Calculated properties

Compound & Symmetry & System & Theory & Remark & Result \\
\hline
a Si dangling bond (backed by two Si and one O) with added Cl near the interface of La-doped HfO2/SiO2 on Si(001) & - & 0.4 Å into the Si from interface 4, the lower (001) face of Si against SiO2 & HISS & one site in one model; the site was built around H, so may be tight; a lower structure may be missing; not checked against measurements & binding energy (positive if bound) relative to a free Cl atom (charge 0 before and after) 4.39 eV; binding energy (positive if bound) relative to a free Cl atom (Fermi level at the VBM of Si) 4.01 eV; binding energy (positive if bound) relative to a free Cl atom (Fermi level at mid-gap of Si) 4.39 eV; binding energy (positive if bound) relative to a free Cl atom (Fermi level at the CBM of Si) 4.39 eV \\
gas-phase reaction Cu(hfac)2(NHMe2) → Cu(hfac)2 + HNMe2 & - & hfac: hexafluoroacetylacetonato & ωB97M-V//PBE0-D3(BJ) & this method missed its lab check & bond dissociation enthalpy at 298 K 85.4 kJ/mol; Gibbs energy of reaction at 298 K and 1 bar 38 kJ/mol; Gibbs energy of reaction at 500 K and 1 bar 5 kJ/mol; Gibbs energy of reaction at 700 K and 1 bar -29 kJ/mol \\
H$_3$O⁺-assisted hydrolysis of Ga(OH)$_2$(H$_2$O)–PH$_2$ (a cluster mimicking GaP) at the Ga–P bond in water & - & 4 additional explicit water molecules, 1 M etchant, hydrolysis & ωB97M-V/SMD//B3LYP-D4 & this method missed its lab check; in ωB97M-V/SMD it lies below a neighboring minimum, so is no barrier from that side; includes the metal's uptake of water; the metal may hold too few waters & Gibbs energy of the second transition state relative to the separated reactants (Ga-P breaks, 25 °C) -10.4 kJ/mol \\
free-standing HfO$_2$ slab (parent phase: tetragonal P42/nmc, orientation: (112), cation layers: 8) & - & orientation referred to a 3.6 Å × 3.6 Å × 5.2 Å cell, in-plane strain ε$_{xx}$ = ε$_{yy}$ = +3%, uncovered faces & r²SCAN+rVV10 & not checked against measurements; the film left that phase as it relaxed, and what it became depends on the search & excess energy per surface area (mean of both faces, relative to the equally strained crystal) 1.727 J/m²; energy relative to the bulk monoclinic (P21/c) phase without strain 695.8 meV per cation; magnitude of the difference between its faces' vacuum levels 0.00 eV \\
the first intermediate in the aqueous cleavage of the Si-N bond of Si(OH)F2-NHSiH3 (a cluster model of silicon nitride) by HF2⁻ & - & 3 further explicit waters, etchant at 1 mol/L, associative path; at this point: adduct & B3LYP-D4/C-PCM & - & Si-N distance (bond to the leaving group) 1.749 Å \\
a-In-Ga-O (cation ratio In:Ga = 1:5) & - & O atom (bonded to 3 Ga; 3.28 Å from the defect) at interstitial H (charge -1; as a hydroxyl; nearest metals Ga at 2.5 Å, In at 2.5 Å, Ga at 2.5 Å, Ga at 2.8 Å and In at 2.9 Å) & DFT-r2SCAN & such values missed their lab check; a learned potential made the glass; metals trap two of the electrons, and in HSE06 such forms are almost never as stable as charge +1 & quadrupole coupling C_Q of ¹⁷O 4.91 MHz; field-gradient asymmetry η 0.54 \\
SiF-Si + OH⁻ reaction in water (Si–Si cleavage below the dimer, H-capped Si9 cluster of Si(100)) & - & extra explicit waters: 3, etchant: 1 M, mechanism: associative & ωB97M-V/SMD//B3LYP-D4 & this method missed its lab check & Gibbs energy barrier at 25 °C (largest rise from the reactants or any minimum reached first) 38.2 kJ/mol; log10 of the Eyring rate per bond in s⁻¹ (25 °C, 1 mol/L of etchant) 6.1; log10 of the second-order Eyring rate constant per bond in L mol⁻¹ s⁻¹ (25 °C, dilute limit) 6.1 \\
gas-phase dissociation CNMe → NMe + C & - & parent molecule: methyl isocyanide & r²SCAN-D4//ωB97X-D3(BJ) & not checked against measurements & bond dissociation energy at 0 K 8.45 eV \\
a-In-Zn-O (cation ratio In:Zn = 5:1) & - & O atom (bonded to 3 In; 3.87 Å from the defect) at interstitial H (charge +1; as a hydroxyl; nearest metals In at 2.6 Å, In at 2.7 Å, In at 2.7 Å, In at 2.8 Å and In at 3.0 Å) & LAK on r²SCAN geometries & such values missed their lab check; a learned potential made the glass & quadrupole coupling C_Q of ¹⁷O 3.14 MHz \\
B-ditantalum pentoxide & C2/c & gold interstitial (Au$_\text{i}$) & r²SCAN with HSE06 band edges & a lower state may be missing; spin-orbit coupling matters here, and is left out; less sure for a partly filled d or f shell; the host's gap is unsure & transition level above valence band (+3/+1) 1.75 eV; transition level below conduction band (+3/+1) 2.99 eV \\
gas-phase dissociation TaCl4(OMe)⁻ → TaCl4 + OCH3⁻ & - & - & ωB97M-V//ωB97X-D3(BJ) & not checked against measurements & dissociation energy at 0 K 4.75 eV \\
a-Al$_2$O$_3$ (7.2 OH/nm²) & - & H2 adsorbed on a full inhibitor layer of butylphosphonic acid (bound by BuPO3H2 + OH* → PC4H10O3* + H2O; 5.4 per nm²), 10 Pa gas pressure, 1.11 nm² cell & transition-state theory on HSE06-D3(BJ)//r²SCAN+rVV10 & r2SCAN+rVV10 missed its lab check on layers' densities and losses; one patch of a glass that a learned potential made; the reference surface relaxed to a lower form; the slab has a lower form & log10 of the equilibrium fractional coverage by the intact molecule, ignoring reactions (250 °C) -7.4 \\